First-principles data

OH/H-terminated Si0.5Ge0.5(100) (OH on Si and H on Ge of each dimer, alternating sides along the row), F atom (bonded to Si of the surface) of reacted XeF2 (split into Xe (with no bond to the surface), F (on Ge) and F (on Si)), surface coverage 0.82 nm⁻² / r2SCAN+rVV10 (remark: one random arrangement of the alloy; other products may be lower) / bond length between adsorbate F and surface Si 1.61 angstrom / z − z(top heavy atom of the adsorbate-free surface) -0.5 angstrom
added Mg atom in a-Na2Si2O5, charge: +2, configurational average over supercells / r²SCAN (remark: a learned potential made the glass) / QTAIM charge of Mg at the transition state of migration 1.77 e / net spin moment at the transition state of migration 0.0 μB / minimum Mg–neighbour separation at the saddle point of the migration path 1.92 angstrom / E_strain(TS) of the amorphous host, migration 4.92 eV
gaseous GaMe2(SiMe3), name: dimethyl(trimethylsilyl)gallium / binary-encounter-Bethe (BEB) theory on G0W0 levels//ωB97X-D3(BJ) (remark: this method missed its lab check) / peak electron-impact total ionization cross section (TICS) 23.7 Å²
otherwise H-terminated Si(110), band of the Si-Si stretch of SiH3 bonded to Si (mixed with the motion of the slab's own bonds; one mode per cell) at the reacting site after the step Si2H6(g) → SiH3* + SiH3* (at two bonded surface atoms (bare Si and bare Ge)), cell area 1.3 nm² / r2SCAN+rVV10 (remark: the product may have lower forms; less sure, as it couples to atoms that were held) / harmonic wavenumber 452 cm^-1 / harmonic wavenumber ν̃ of the deuterated analogue (D instead of H) 448 cm^-1
initially bare GaAs(110), after adsorbing 3.0 Br per nm², removal of one surface atom as AsBr3(g), 1.35 nm² cell / rev-vdW-DF2//r2SCAN+rVV10 (remark: not checked against measurements; a rebuilt layer, which a real surface needn't reach; an upper bound) / E_rem, lowest value among the sites found, any ligands sourced from the surface 4.00 eV
hexagonal lanthanum oxide, substitutional vanadium on the La site, charge +1, spin 1/2, about Cs symmetry, nucleus: O with 1 V at 1.77 Å and 3 La at 2.61 to 2.72 Å, 1.77 Å from the atom with the most spin, mean of 2 alike / r2SCAN on HSE06 geometries / ¹⁷O quadrupole coupling constant 0.85 MHz / atomic spin population (Voronoi partitioning) -0.020 electrons
amorphous indium gallium zinc oxide with an atomic ratio of In:Ga:Zn = 2:1:2, Ga atom (neighbours O at 1.84, 1.97, 1.99 and 2.19 Å; H at 1.56 Å; nearest metal Ga at 3.07 Å; 1.56 Å from the defect) at an O vacancy with one H 2.9 Å away (charge -1; as H on metal; the missing O was bonded to 2 Ga and 1 Zn; the metals nearest to the vacant site are In at 2.1 Å, In at 2.1 Å, Zn at 2.2 Å, Zn at 3.3 Å and Ga at 3.4 Å) / r²SCAN (remark: not checked against measurements; a learned potential made the glass; it may ionize in a larger cell; metals trap two of the electrons, and in HSE06 such forms are almost never as stable as charge +1; includes a lasting rearrangement of the glass; without the cell's charged background, about 0.2 eV higher per unit of positive charge; with the core hole its sign may differ) / ΔEB(Ga 1s, initial state) with respect to the pristine-film Ga average 0.21 eV / initial-state Ga 1s core-level binding energy shift relative to the same atom in the defect-free structure 0.11 eV
cubic cadmium telluride, point defect As_Cd, chemical potentials referenced to the elemental phases / HSE06 (remark: a lower state may be missing; not checked against measurements) / E_form (EF at midgap) 2.36 eV / lowest-formation-energy charge state at midgap 1 e / formation energy in the +1 charge state with the Fermi level at the valence band maximum 1.57 eV / formation energy in the 0 charge state with the Fermi level at the valence band maximum 2.83 eV / formation energy in the -1 charge state with the Fermi level at the valence band maximum 4.37 eV
GaAl3P4 [P-43m], bismuth substitutional on aluminum, alloy with an ordered atomic arrangement / HSE06 / dNN(Bi–P) at q = +2 2.55 angstrom / off-center displacement of Bi (charge state +2) 0.00 angstrom / dNN(Bi–P) at q = +1 2.63 angstrom / off-center displacement of Bi (charge state +1) 0.00 angstrom
β-Si3N4 [P63/m], Al on Si's site next to O on N's site, on the N site with 3 Si neighbours at a mean 1.73 Å, net spin 1 μB at charge -1 and 0 μB at charge -2 / HISS (remark: one charge is never the lowest (negative U); the pair isn't bound at some charges; this method missed its lab check) / (-/2-) double acceptor level above the valence band 4.85 eV / (-/2-) double acceptor level below the conduction band 1.77 eV
amorphous indium gallium zinc oxide with an atomic ratio of In:Ga:Zn = 5:1:3, O atom (bonded to 1 In and 3 Zn; 3.84 Å from the defect) at an O vacancy holding one H (charge -1; as H on metal; the missing O was bonded to 3 In and 1 Zn; nearest metals In at 2.0 Å, In at 2.0 Å, Zn at 2.3 Å, In at 2.5 Å and In at 3.7 Å) / HSE06 on r2SCAN geometries (remark: such values missed their lab check; a learned potential made the glass; it may ionize in a larger cell; metals trap two of the electrons, and in HSE06 such forms are almost never as stable as charge +1) / nuclear quadrupole coupling constant C_Q of ¹⁷O -1.74 MHz
a-InGaO (In:Ga = 1:5), O atom (bonded to 3 Ga; 3.14 Å from the defect) at interstitial H (charge -1; as H on metal; nearest metals Ga at 1.6 Å, Ga at 2.3 Å, Ga at 2.4 Å, Ga at 2.8 Å and Ga at 3.0 Å) / LAK on r2SCAN geometries (remark: such values missed their lab check; a learned potential made the glass; usually not the lowest form at this charge) / nuclear quadrupole coupling constant C_Q of ¹⁷O 4.40 MHz
amorphous indium gallium zinc oxide with an atomic ratio of In:Ga:Zn = 3:2:1, O atom (bonded to 1 In, 2 Ga and 1 Zn; to 1 In, 1 Ga and 1 Zn without the defect; 2.75 Å from the defect) at interstitial H (charge -1; as H on metal; nearest metals In at 1.8 Å, In at 2.2 Å, Ga at 3.0 Å, Zn at 3.6 Å and In at 3.7 Å) / LAK on r2SCAN geometries (remark: such values missed their lab check; a learned potential made the glass; usually not the lowest form at this charge; includes a lasting rearrangement of the glass) / nuclear quadrupole coupling constant C_Q of ¹⁷O 3.06 MHz
amorphous indium gallium zinc oxide with an atomic ratio of In:Ga:Zn = 5:1:6, In atom (with a share of the trapped electrons; neighbours O at 2.06, 2.17, 2.35 and 2.48 Å; nearest metal In at 2.73 Å; 4.89 Å from the defect) at interstitial H (charge -1; as a hydroxyl; nearest metals Zn at 2.6 Å, In at 2.7 Å, Ga at 2.8 Å, Zn at 2.8 Å and In at 2.8 Å) / HSE06 on r2SCAN geometries (remark: such values missed their lab check, which had only other elements; a learned potential made the glass; it may ionize in a larger cell; metals trap two of the electrons, and in HSE06 such forms are almost never as stable as charge +1) / ¹¹⁵In NQCC (C_Q) -409 MHz / electric-field-gradient (EFG) asymmetry η 0.70
[Ce(C6H12NO4)(H2O)4]²⁺ dissolved in water, distorted dodecahedral, doublet, ligand bound by 2 alcohol OH, 1 amine N and 1 carboxyl O, protonated at coordinated alcohol O ×2; ligand, in any protonation state: bicinate / ωB97M-V/SMD//B3LYP-D4 with no outer waters / Ce–O(carboxyl) Wiberg bond index 0.51 / lowest Wiberg bond order from Ce to the ligand's alcohol OH 0.29 / highest Wiberg bond order from Ce to the ligand's alcohol OH 0.31 / Ce-N(amine) bond order (Wiberg) 0.26 / lowest Wiberg index between cerium and an aqua ligand 0.28 / max Wiberg BO for Ce–aqua bonds 0.32
wurtzite aluminum nitride [No. 186], C_N-Mg_Al complex, lowest formation energy configuration for each q / HSE06 (remark: the pair may not be bound; not checked against measurements) / relaxation volume at charge -2, Fermi level at the top of the valence band 9.7 Å^3 / relaxation volume in charge state -2 with the Fermi level at the conduction band minimum -4.3 Å^3 / strain derivative of the defect formation energy, dE_f/dε, for biaxial tension in the (001) plane, q = -2, EF at the VBM -479 meV/% / linear coefficient of E_f(ε) for uniaxial stress in the [100] direction, ε > 0 in tension, charge state -2, εF at the VBM -170 meV/%
formation of Co(SiClF2)Cl from CoCl2 and SiF2 via gas-phase insertion / transition-state theory with Eckart tunneling on PBE0-D3(BJ)//ωB97X-D3(BJ) (remark: the same calculation in ωB97M-V missed its lab check on rates; in ωB97M-V at 300 °C it's limited by collisions, so only an upper bound; overstated, as the saddle lies below the reactants; may be far slower at low pressure) / base-10 logarithm of the limiting high-pressure rate constant k∞ in cm³ molecule⁻¹ s⁻¹ at 100 °C -9.5 / base-10 logarithm of the limiting high-pressure rate constant k∞ in cm³ molecule⁻¹ s⁻¹ at 200 °C -9.4 / base-10 logarithm of the limiting high-pressure rate constant k∞ in cm³ molecule⁻¹ s⁻¹ at 300 °C -9.4 / base-10 logarithm of the limiting high-pressure rate constant k∞ in cm³ molecule⁻¹ s⁻¹ at 400 °C -9.3
amorphous indium gallium zinc oxide with an atomic ratio of In:Ga:Zn = 2:3:1, O atom (bonded to 1 In and 2 Ga; 2.71 Å from the defect) at an O vacancy holding one H (charge +1; as H on metal; the missing O was bonded to 2 Ga and 1 Zn; nearest metals Ga at 1.7 Å, Ga at 1.7 Å, Zn at 2.6 Å, Ga at 3.5 Å and Zn at 3.5 Å) / LAK on r2SCAN geometries (remark: such values missed their lab check; a learned potential made the glass; includes a lasting rearrangement of the glass) / nuclear quadrupole coupling constant C_Q of ¹⁷O 4.51 MHz
cubic Sc2O3 [Ia-3], interstitial C, in the lowest form on its migration path / HSE06 (remark: a rival form or path lies close; not checked against measurements) / lowest principal value of the force dipole tensor at defect charge q = -2, Fermi level at the top of the valence band (positive when it dilates the crystal) 8.6 eV / intermediate principal value of the force dipole tensor (elastic dipole, positive for dilation of the crystal) in the -2 charge state, EF at the valence band top 9.6 eV / most positive principal value of the elastic dipole tensor for charge state -2, Fermi level pinned at the VBM (positive for an expansive defect) 22.0 eV
Ni(tmeda)Cl2 adsorbed on Ni/Si-terminated NiSi(111) precovered with 3.9 I per nm², 1.54 nm² cell, tmeda: tetramethylethylenediamine / optB88-vdW//rev-vdW-DF2 (remark: the same calculation in rev-vdW-DF2 missed its lab check on clean surfaces; it may split as it lands; it binds differently on the clean surface) / ΔΔE_ads vs. clean surface (positive = weaker binding) 0.54 eV
gas-phase oxidative addition of HI to Rh(Me-amd)(CO) to give RhH(Me-amd)I(CO), Me-amd: N,N'-dimethylacetamidinate / ωB97X-D3(BJ) / Hirshfeld charge of Rh in the first reactant 0.21 e / d(I–H) of the reacting bond in the second reactant 1.61 angstrom / I-H Mayer BO (reacting bond, reactant 2) 0.99 / q_Hirshfeld(I) in reactant 2 -0.06 e
clean InSb (110) facet, reaction Zn(CH3)2(g) → ZnCH3* + CH3* (dissociative adsorption; ZnCH3 goes to the Sb atom and CH3 to the In atom) at two bonded surface atoms (bare In and bare Sb), 1.80 nm² surface cell / transition-state theory on ωB97M-V//r2SCAN+rVV10 (remark: r2SCAN+rVV10 missed its lab check on barriers; a lower path may exist) / log10 of the rate in s⁻¹ per unoccupied site for gas-phase reactant at 1 Torr crossing the barrier at 300 °C 2.6 / log10 of the rate in s⁻¹ per unoccupied site for gas-phase reactant at 1 Torr crossing the barrier at 400 °C 2.5 / log10 of the rate in s⁻¹ per unoccupied site for gas-phase reactant at 1 Torr crossing the barrier at 500 °C 2.5 / log10 of the rate constant in s⁻¹ from the adsorbed state at 300 °C 7.1 / log10 of the rate constant in s⁻¹ from the adsorbed state at 400 °C 7.9 / log10 of the rate constant in s⁻¹ from the adsorbed state at 500 °C 8.5
rhombohedral barium titanate, point defect Ta_Ti / DD-RSH-CAM / dNN(Ta–O) at q = +1 1.93 angstrom / off-center displacement of Ta (charge state +1) 0.13 angstrom / dNN(Ta–O) at q = 0 1.94 angstrom / off-center displacement of Ta (charge state 0) 0.13 angstrom
Rh(CH2CHCH2)(CO)2 adsorbed on Si-terminated MnP-type RhSi(011) (axes b < a < c) precovered with 12.6 Si per nm², 1.58 nm² cell / RPBE//rev-vdW-DF2 (remark: the same calculation in rev-vdW-DF2 missed its lab check on clean surfaces; an adsorbed state may be short-lived; the search may have missed a lower arrangement of the layer) / surface binding energy of the adsorbate, Eb (negative if bound) -0.61 eV / ΔΔE_ads vs. clean surface (positive = weaker binding) 0.43 eV